Simulation summary

Calculations on the F_O defect in a-In-Zn-O (In/Zn = 5/1) (at an O site originally bonded to Zn at 2.04 Å, In at 2.27 Å, In at 2.32 Å, In at 2.43 Å, In at 2.53 Å) with DD-PBE0 (remark: a learned potential made the glass; not checked against measurements; one site in one model) yield a reaction energy of filling the O vacancy (negative if favourable) (from ½F2, charge +2 when empty and +1 when filled, Fermi level at the conduction band minimum) of -4.41 eV.

With HSE06, we obtain for the N_O defect in a-Ga-Zn-O (Ga/Zn = 1/1) (at the oxygen site bound to gallium at 1.92 and 1.96 Å and to zinc at 2.00 and 2.21 Å prior to defect formation) (remark: a learned potential made the glass; not checked against measurements, and a related check on crystals missed; one site in one model) a reaction energy of filling the O vacancy (negative if favourable) (from ½N2, charge 0 when empty and -1 when filled, Fermi level at the conduction band minimum) of -1.21 eV and a reaction energy of filling the O vacancy (negative if favourable) (from ½N2, charge +2 when empty and -1 when filled, Fermi level at the conduction band minimum) of -2.08 eV.

Calculations on the N_O defect in a-In-Ga-O (In/Ga = 1/1) (on a host O site, original nearest neighbours Ga (1.84 Å), Ga (1.84 Å) and In (2.18 Å)) with r2SCAN (remark: a learned potential made the glass; not checked against measurements, and a related check on crystals missed; one site in one model) yield a reaction energy of filling the O vacancy (negative if favourable) (from ½N2, charge 0 when empty and -1 when filled, Fermi level at the conduction band minimum) of 0.25 eV and a reaction energy of filling the O vacancy (negative if favourable) (from ½N2, charge +2 when empty and -1 when filled, Fermi level at the conduction band minimum) of 0.75 eV.

Calculations on N_O in a-InGaZnO4 (on a host O site, original nearest neighbours Ga (1.85 Å), Ga (1.86 Å) and Zn (2.11 Å)) with HSE06 (remark: a learned potential made the glass; not checked against measurements, and a related check on crystals missed; one site in one model) yield a reaction energy of filling the O vacancy (negative if favourable) (from ½N2, charge 0 when empty and -1 when filled, Fermi level at the conduction band minimum) of 0.30 eV and a reaction energy of filling the O vacancy (negative if favourable) (from ½N2, charge +2 when empty and -1 when filled, Fermi level at the conduction band minimum) of 0.15 eV.

Calculations on the F_O defect in a-Ga-Zn-O (Ga/Zn = 2/1) (on a host O site, original nearest neighbours Ga (1.80 Å), Ga (1.84 Å) and Zn (2.13 Å)) with DD-PBE0 (remark: a learned potential made the glass; not checked against measurements; one site in one model) yield a reaction energy of filling the O vacancy (negative if favourable) (from ½F2, charge 0 when empty and +1 when filled, Fermi level at the conduction band minimum) of -2.93 eV and a reaction energy of filling the O vacancy (negative if favourable) (from ½F2, charge +2 when empty and +1 when filled, Fermi level at the conduction band minimum) of -4.97 eV.

With HSE06, we obtain for the Cl_O defect in a-In-Zn-O (In/Zn = 1/1) (O site, original bond lengths 1.93 Å (Zn) and 2.11, 2.13, 2.62 Å (In)) (remark: a learned potential made the glass; not checked against measurements; one site in one model; includes a lasting rearrangement of the glass) a reaction energy of filling the O vacancy (negative if favourable) (from ½Cl2, charge 0 when empty and +1 when filled, Fermi level at the conduction band minimum) of -2.53 eV and a reaction energy of filling the O vacancy (negative if favourable) (from ½Cl2, charge +2 when empty and +1 when filled, Fermi level at the conduction band minimum) of -2.50 eV.

Calculations on the Cl_O defect in a-In-Zn-O (In/Zn = 1/3) (at the oxygen site bound to zinc at 1.92 and 2.15 Å and to indium at 2.17 and 2.43 Å prior to defect formation) with r2SCAN (remark: a learned potential made the glass; not checked against measurements; one site in one model) yield a reaction energy of filling the O vacancy (negative if favourable) (from ½Cl2, charge 0 when empty and +1 when filled, Fermi level at the conduction band minimum) of -2.11 eV and a reaction energy of filling the O vacancy (negative if favourable) (from ½Cl2, charge +2 when empty and +1 when filled, Fermi level at the conduction band minimum) of -1.59 eV.

Calculations on substitutional F at the O site in a-InGaZnO with In:Ga:Zn = 2:1:3 (at an O site with original In–O bond lengths of 2.15, 2.18, 2.22 and 2.28 Å) with DD-PBE0 (remark: a learned potential made the glass; not checked against measurements; one site in one model) yield a reaction energy of filling the O vacancy (negative if favourable) (from ½F2, charge +2 when empty and +1 when filled, Fermi level at the conduction band minimum) of -4.27 eV.

Calculations on F on O's site in amorphous In-Ga-Zn oxide (In:Ga:Zn = 3:1:1) (at an O site originally bonded to Zn at 2.07 Å, In at 2.12 Å, In at 2.16 Å, In at 2.22 Å) with HISS (remark: a learned potential made the glass; not checked against measurements; one site in one model) yield a reaction energy of filling the O vacancy (negative if favourable) (from ½F2, charge 0 when empty and +1 when filled, Fermi level at the conduction band minimum) of -4.91 eV and a reaction energy of filling the O vacancy (negative if favourable) (from ½F2, charge +2 when empty and +1 when filled, Fermi level at the conduction band minimum) of -5.54 eV.

With HISS, we obtain for F on O's site in amorphous In-Ga-Zn oxide (In:Ga:Zn = 1:4:1) (at an O site originally bonded to Ga at 1.80 Å, Ga at 1.81 Å, Ga at 2.03 Å) (remark: a learned potential made the glass; not checked against measurements; one site in one model) a reaction energy of filling the O vacancy (negative if favourable) (from ½F2, charge 0 when empty and +1 when filled, Fermi level at the conduction band minimum) of -3.51 eV and a reaction energy of filling the O vacancy (negative if favourable) (from ½F2, charge +2 when empty and +1 when filled, Fermi level at the conduction band minimum) of -6.82 eV.

Calculations on substitutional N at the O site in a-InGaZnO with In:Ga:Zn = 2:3:1 (on a host O site, original nearest neighbours Ga (1.83 Å), Ga (1.87 Å) and In (2.16 Å)) with DD-PBE0 (remark: a learned potential made the glass; not checked against measurements, and a related check on crystals missed; one site in one model) yield a reaction energy of filling the O vacancy (negative if favourable) (from ½N2, charge 0 when empty and -1 when filled, Fermi level at the conduction band minimum) of -0.70 eV and a reaction energy of filling the O vacancy (negative if favourable) (from ½N2, charge +2 when empty and -1 when filled, Fermi level at the conduction band minimum) of -1.53 eV.

Calculations on Cl on O's site in amorphous In-Zn oxide (In:Zn = 1:2) (at an O site originally bonded to Zn at 1.96 Å, Zn at 2.03 Å, In at 2.06 Å, In at 2.46 Å) with HISS (remark: a learned potential made the glass; not checked against measurements; one site in one model; a lower form of another sort isn't counted) yield a reaction energy of filling the O vacancy (negative if favourable) (from ½Cl2, charge 0 when empty and +1 when filled, Fermi level at the conduction band minimum) of -1.34 eV and a reaction energy of filling the O vacancy (negative if favourable) (from ½Cl2, charge +2 when empty and +1 when filled, Fermi level at the conduction band minimum) of -3.92 eV.

Calculations on F on O's site in amorphous In-Ga-Zn oxide (In:Ga:Zn = 5:1:6) (at an O site originally bonded to Zn at 1.99 Å, In at 2.05 Å, Zn at 2.12 Å, In at 2.31 Å) with HISS (remark: a learned potential made the glass; not checked against measurements; one site in one model) yield a reaction energy of filling the O vacancy (negative if favourable) (from ½F2, charge 0 when empty and +1 when filled, Fermi level at the conduction band minimum) of -4.50 eV and a reaction energy of filling the O vacancy (negative if favourable) (from ½F2, charge +2 when empty and +1 when filled, Fermi level at the conduction band minimum) of -5.67 eV.

With HSE06, we obtain for substitutional F at the O site in a-InGaZnO with In:Ga:Zn = 1:3:6 (O site, original bond lengths 1.84 Å (Ga) and 1.99, 2.01, 2.07 Å (Zn)) (remark: a learned potential made the glass; not checked against measurements; one site in one model) a reaction energy of filling the O vacancy (negative if favourable) (from ½F2, charge 0 when empty and +1 when filled, Fermi level at the conduction band minimum) of -4.48 eV and a reaction energy of filling the O vacancy (negative if favourable) (from ½F2, charge +2 when empty and +1 when filled, Fermi level at the conduction band minimum) of -4.65 eV.

Calculations on substitutional Cl at the O site in a-InGaZnO with In:Ga:Zn = 1:1:2 (site mean) with r2SCAN (remark: a learned potential made the glass; not checked against measurements; the sites that gave a value needn't be typical) yield a reaction energy of filling the O vacancy (negative if favourable) (from ½Cl2, charge 0 when empty and +1 when filled, Fermi level at the conduction band minimum) of -2.04 eV.

Calculations on the N_O defect in a-In-Ga-O (In/Ga = 3/1) (threefold O site in the pristine host, with Ga at 1.82 Å and In at 2.23 and 2.24 Å) with DD-PBE0 (remark: a learned potential made the glass; not checked against measurements, and a related check on crystals missed; one site in one model) yield a reaction energy of filling the O vacancy (negative if favourable) (from ½N2, charge 0 when empty and -1 when filled, Fermi level at the conduction band minimum) of 0.19 eV and a reaction energy of filling the O vacancy (negative if favourable) (from ½N2, charge +2 when empty and -1 when filled, Fermi level at the conduction band minimum) of -0.57 eV.

Calculations on the Cl_O defect in a-In-Ga-O (In/Ga = 1/2) (on a threefold-coordinated O site with Ga neighbors at 1.87, 1.88 and 2.04 Å in the pristine host) with HSE06 (remark: a learned potential made the glass; not checked against measurements; one site in one model) yield a reaction energy of filling the O vacancy (negative if favourable) (from ½Cl2, charge 0 when empty and +1 when filled, Fermi level at the conduction band minimum) of -1.82 eV and a reaction energy of filling the O vacancy (negative if favourable) (from ½Cl2, charge +2 when empty and +1 when filled, Fermi level at the conduction band minimum) of -1.54 eV.

Calculations on the Cl_O defect in a-In-Ga-O (In/Ga = 1/5) (on a threefold-coordinated O site with Ga neighbors at 1.84, 1.84 and 1.92 Å in the pristine host) with HISS (remark: a learned potential made the glass; not checked against measurements; one site in one model; includes a lasting rearrangement of the glass) yield a reaction energy of filling the O vacancy (negative if favourable) (from ½Cl2, charge 0 when empty and +1 when filled, Fermi level at the conduction band minimum) of -1.16 eV and a reaction energy of filling the O vacancy (negative if favourable) (from ½Cl2, charge +2 when empty and +1 when filled, Fermi level at the conduction band minimum) of -3.86 eV.

Calculations on Cl on O's site in amorphous In-Ga oxide (In:Ga = 2:1) (at an O site originally bonded to Ga at 1.85 Å, In at 2.17 Å, In at 2.18 Å, Ga at 2.23 Å) with HSE06 (relaxed in HSE06) (remark: a learned potential made the glass; not checked against measurements; one site in one model) yield a reaction energy of filling the O vacancy (negative if favourable) (from ½Cl2, charge 0 when empty and +1 when filled, Fermi level at the conduction band minimum) of -1.71 eV and a reaction energy of filling the O vacancy (negative if favourable) (from ½Cl2, charge +2 when empty and +1 when filled, Fermi level at the conduction band minimum) of -1.10 eV.

With DD-PBE0, we obtain for substitutional F at the O site in a-InGaZnO with In:Ga:Zn = 3:2:1 (on a threefold-coordinated O site with In neighbors at 2.08, 2.13 and 2.27 Å in the pristine host) (remark: a learned potential made the glass; not checked against measurements; one site in one model) a reaction energy of filling the O vacancy (negative if favourable) (from ½F2, charge 0 when empty and +1 when filled, Fermi level at the conduction band minimum) of -3.88 eV and a reaction energy of filling the O vacancy (negative if favourable) (from ½F2, charge +2 when empty and +1 when filled, Fermi level at the conduction band minimum) of -5.18 eV.

With HSE06, we obtain for substitutional F at the O site in a-InGaZnO with In:Ga:Zn = 2:1:2 (at the oxygen site bound to zinc at 1.93 and 1.93 Å and to indium at 2.16 and 2.22 Å prior to defect formation) (remark: a learned potential made the glass; not checked against measurements; one site in one model) a reaction energy of filling the O vacancy (negative if favourable) (from ½F2, charge 0 when empty and +1 when filled, Fermi level at the conduction band minimum) of -4.56 eV and a reaction energy of filling the O vacancy (negative if favourable) (from ½F2, charge +2 when empty and +1 when filled, Fermi level at the conduction band minimum) of -4.79 eV.

Calculations on substitutional F at the O site in a-InGaZnO with In:Ga:Zn = 1:3:2 (O site, original bond lengths Ga–O 1.85 Å, In–O 2.06 and 2.12 Å, Zn–O 2.47 Å) with DD-PBE0 (remark: a learned potential made the glass; not checked against measurements; one site in one model) yield a reaction energy of filling the O vacancy (negative if favourable) (from ½F2, charge 0 when empty and +1 when filled, Fermi level at the conduction band minimum) of -3.13 eV and a reaction energy of filling the O vacancy (negative if favourable) (from ½F2, charge +2 when empty and +1 when filled, Fermi level at the conduction band minimum) of -5.30 eV.

With HISS, we obtain for substitutional F at the O site in a-InGaZnO with In:Ga:Zn = 1:1:4 (at the oxygen site bound to zinc at 1.97 and 1.97 Å and to indium at 2.08 and 2.48 Å prior to defect formation) (remark: a learned potential made the glass; not checked against measurements; one site in one model) a reaction energy of filling the O vacancy (negative if favourable) (from ½F2, charge 0 when empty and +1 when filled, Fermi level at the conduction band minimum) of -4.04 eV and a reaction energy of filling the O vacancy (negative if favourable) (from ½F2, charge +2 when empty and +1 when filled, Fermi level at the conduction band minimum) of -5.02 eV.

Calculations on substitutional N at the O site in a-InGaZnO with In:Ga:Zn = 1:2:1 (local environment of the original O: Ga–O 1.84 and 1.93 Å, In–O 2.10 Å, Zn–O 2.30 Å) with r2SCAN (remark: a learned potential made the glass; not checked against measurements, and a related check on crystals missed; one site in one model) yield a reaction energy of filling the O vacancy (negative if favourable) (from ½N2, charge 0 when empty and -1 when filled, Fermi level at the conduction band minimum) of -0.08 eV and a reaction energy of filling the O vacancy (negative if favourable) (from ½N2, charge +2 when empty and -1 when filled, Fermi level at the conduction band minimum) of -0.31 eV.